DFT results

## GaInNb4C2 (No. 187), neutral vacant In site, 32-atom cell
rev-vdW-DF2 results
near-Fermi-level density of states (DOS, window half-width ≈ 0.4 eV): 0.465 states/eV per atom

## AlRu4TaTi2 (No. 160)
r2SCAN results
unit-cell parameter a: 4.342 Å
cell parameter along the c axis: 21.32 Å

## Nb2SrBa3O9 (No. 164), Re substitutional on Nb, 25% Re
MGGAC results
net spin magnetisation per cell: 2.046 μ_B
largest atomic spin magnetic moment: 1.468 μ_B

## (10-10)-oriented InAuY surface (No. 189), 19.8 Å film
PBEsol results
surface energy γ: 1.43 J m⁻²

## Mn3FeB2C2 (Pm)
PBEsol results
remark: doubtful: two programs disagree under PBEsol
ΔH_mix relative to Mn3FeB4 (Pm) and Mn3FeC4 (Pm): 35.08 meV atom⁻¹

## CuIrCa4 (No. 15), neutral vacant Cu site, 24-atom cell
r2SCAN results
average outward displacement of the defect's nearest neighbors: 0.045 Å
largest atomic shift in the host crystal: 0.098 Å

## AgAu5Pd2 (No. 55), Cd substitutional on Ag, 1 in 4
PBEsol results
substitution energy: -0.76 eV

## (100)-oriented Ni2CoMn surface (No. 139), 6.9 Å film
LDA results
near-Fermi-level density of states (DOS, window half-width ≈ 0.2 eV): 1.558 states/eV per atom
spin polarisation near the Fermi level: -7.44 %
largest atomic spin magnetic moment: 3.655 μ_B

## SnGa2I6 (No. 146)
HISS results
computed E_g^dir: 2.959 eV
harmonic mean of the directional hole effective masses: 1.060 m_0

## (101)-oriented Co4Fe surface (No. 87), 7.6 Å film
HSE06 results
near-Fermi-level density of states (DOS, window half-width ≈ 0.2 eV): 0.266 states/eV per atom
spin polarisation near the Fermi level: 2.18 %
largest atomic spin magnetic moment: 3.348 μ_B

## (001)-oriented Nb2Hf2C3 surface (No. 12), 10.7 Å film
HSE06 results
electron work function: 3.55 eV

## Hf3Ta3W2C8 (P2/m)
r2SCAN results
formation enthalpy: -0.68 eV atom⁻¹

## (10-11)-oriented hexagonal magnesium diboride surface, 8.5 Å film
HSEsol results
remark: doubtful: it includes the strain energy of another functional's geometry
surface energy γ: 2.06 J m⁻²

## (110)-oriented RhCrHf2 surface (No. 123), 4.5 Å film
HISS results
computed VBM–CBM gap: 0.00 eV

## Mg2Zn6Sn4SO15 (Cm)
HSE06 results
computed largest E_g near the Fermi energy: 2.651 eV
computed energy gap between occupied and unoccupied states: 2.651 eV

## Ti6C5O (No. 12)
PBEsol results
formation enthalpy: -1.28 eV atom⁻¹

## (0001)-oriented rhodium surface (No. 166), 13.1 Å film
PET-MAD-S 1.6 (machine-learned potential) results
surface energy γ: 2.21 J m⁻²

## Ni6PdFe3 (No. 11)
PBEsol results
B_0: 214 GPa

## Hg6Te5Se (No. 6)
LDA results
remark: doubtful: it includes the strain energy of another functional's geometry
ΔH_mix relative to HgSe (R3m) and HgTe (R3m): 7.661 meV atom⁻¹

## Al11Co (No. 164), neutral Al-on-Co antisite defect, 48-atom cell
HSE12s results
remark: doubtful
net spin magnetisation per cell: 4.136 μ_B

## Ag3Pd2Sn (C2)
rev-vdW-DF2 results
average volume per atom: 17.6 Å^3/atom

## Sn4AgAuNi2 (No. 12), neutral vacant Sn site (next to 1 Ag, 2 Au and 3 Ni), 32-atom cell
HISS results
near-Fermi-level density of states (DOS, window half-width ≈ 0.4 eV): 0.376 states/eV per atom

## NiAuSn8Sb10 (Cmmm)
HSE06 results
average volume per atom: 27.0 Å^3/atom

## Fe6V7 (No. 166)
PBEsol results
elastic constant C13: 160.6 GPa
elastic constant C33: 316.0 GPa
elastic constant C44: 78.66 GPa
largest atomic spin magnetic moment: 0.906 μ_B
Hill-averaged Poisson ratio: 0.314
isotropic aggregate V_P: 6.940 km s⁻¹

## Cu4Ru2La3 (No. 12)
HSE06 results
computed VBM–CBM gap: 0.00 eV

## Sn4CoSc (No. 69), neutral H interstitial defect, 24-atom cell, from the pure elements
PBEsol results
formation energy: 0.12 eV

## Bi2SrO6 (No. 162), neutral H interstitial defect, 27-atom cell
r2SCAN results
computed largest E_g near the Fermi energy: 1.606 eV
computed energy gap between occupied and unoccupied states: 0.000 eV
expt.: undoped Bi2SrO6 (P-31m): optical gap 2.0 eV (diffuse reflectance)

## ReNb3Se8, Bi substitutional on Nb (site 3 of 3) in a sheet, 1 in 9
PBEsol results
substitution energy: 3.37 eV

## CoAg3Al3 (R3m), (11-20) surface, 5.7 Å film
PBEsol results
magnetization M: 0.19 μB per atom

## VP4 (C2/m), (001) surface, 14.6 Å film
r2SCAN-L results
electron work function: 5.31 eV

## VMo3Te8 (No. 187), Sb substitutional on Te (site 3 of 4), 1 in 24
r2SCAN results
remark: doubtful: the moment doesn't fit the electron count, so bands are partly filled on this k-mesh
computed energy gap between occupied and unoccupied states: 0.000 eV

## AgTi3S6 (No. 163), neutral Ti interstitial, 40-atom cell, from the pure elements
r2SCAN+SOC results
formation energy: -1.34 eV